We ran PBE+rVV10L on cubic HfO2 (Fm-3m) and found that its mean electron mass is 0.83 electron masses.
We ran GGA-PBEsol on Al$_{4}$PAs$_{3}$ (Amm2, No. 38) and found that its mean electron mass is 0.30 electron masses.
When YGaAl$_{2}$N$_{4}$ (P-42m, No. 111) is calculated with r²SCAN, the mean electron mass is 0.25 electron masses.
We ran GGA-PBE on YScInN$_{3}$ (P-3m1, No. 164) (+2% (0001) biaxial strain) and found that its mean electron mass is 0.33 electron masses.
When aluminum nitride (AlN) (+0.5% (10-10) biaxial strain) is calculated with GGA-PBE, the mean electron mass is 0.29 electron masses.
We ran LDA on SbTaCl8 (P2/m) and found that its mean electron mass is 0.61 electron masses.
We ran r²SCAN on Ba$_{2}$ScNbO$_{6}$ (P4/mmm, No. 123) (remark: doubtful) and found that its mean electron mass is 0.47 electron masses.
When Li$_{2}$Sr$_{6}$SbAsO$_{12}$ (R-3, No. 148) is calculated with r2SCAN+SOC, the mean electron mass is 0.45 electron masses.
When AlB$_{2}$N$_{3}$ (Cm, No. 8) (-2.4% (001) biaxial strain) is calculated with rev-vdW-DF2, the mean electron mass is 0.89 electron masses.
We ran GGA-PBE on Ga$_{3}$AlN$_{4}$ (Cm, No. 8) (+3% biaxial (100) strain at constant perpendicular cell length) and found that its mean electron mass is 0.17 electron masses.
We ran GGA-PBE on a freestanding sheet of tungsten diselenide (WSe$_{2}$) (at the lattice parameters of WS$_{2}$) and found that its mean electron mass is 0.49 electron masses.
When Ca2OCl2 (Cmmm) is calculated with GGA-PBEsol, the mean electron mass is 0.87 electron masses.